First-principles data

DFT-r2SCAN predicts that SrNbVO6 [P-1] has a magnetic moment of 0.00 μB per atom. DFT-HSE06 gives GaAlO$_2$H$_2$F$_4$ [Imma] a calculated band gap of 6.76 eV. PET-MAD, harmonic, on a structure that the potential relaxed and DFT didn't predicts that WIn$_2$N$_4$ [Imma] has a lowest optical phonon at Γ (negative if imaginary) by a learned potential of 80 cm⁻¹, a highest phonon at Γ without the LO shift by a learned potential of 873 cm⁻¹, a lowest phonon among the waves that double the cell (negative if imaginary) by a learned potential of 64 cm⁻¹, a most imaginary phonon (negative, or 0 if there is none) by a learned potential of 0 cm⁻¹, a top of the phonon spectrum by a learned potential of 878 cm⁻¹ and a mean phonon frequency by a learned potential of 352 cm⁻¹. DFT-r2SCAN predicts that orthorhombic dimanganese boride [Fddd] has a shear modulus of 181 GPa and a Young's modulus of 428 GPa. r2SCAN+rVV10 predicts that CdSr$_2$As$_2$ [Cmc2$_1$] has a density of 5.10 g/cm³, an energy above competing phases of -73 meV/atom and a cohesive energy of 3.42 eV/atom. r2SCAN+U gives Ba3Ni2O5 [P2221] a formation energy of -2.07 eV per atom. DFT-r2SCAN gives Zn$_6$Mn$_4$Mg$_2$K$_3$P$_9$ [C2/m] a volume of 20.6 Å³ per atom. r2SCAN+U gives Cu$_2$BaO$_3$ [P4$_1$2$_1$2] a calculated band gap of 1.56 eV. DFT-r2SCAN gives BaHg2(AsO4)2 [P21/c] a shear modulus of 18 GPa and a Young's modulus of 48 GPa. r2SCAN+rVV10 gives In$_2$TeS$_5$ [P-3m1] a magnetic moment of 0.00 μB per atom. DFT-HSE06 gives MgNaPS$_4$ [I-4] a calculated least direct gap of 4.06 eV. r2SCAN+U predicts that NiY$_2$CaO$_5$ [P2$_1$/c] has a density of 5.15 g/cm³.